Q: What does r2SCAN meta-GGA give for the LaCoC (010) surface in No. 14 (9.3 Å thick)?
A: The work function is 2.51 eV.